potassium tetrachloroplumbate(II) (#12), (001)-plane biaxial strain: +1.6%, cell clamped out of plane by r2SCAN -> energy relative to the unstrained cell 1.361 meV/atom, mean in-plane stress, positive in tension 0.592 GPa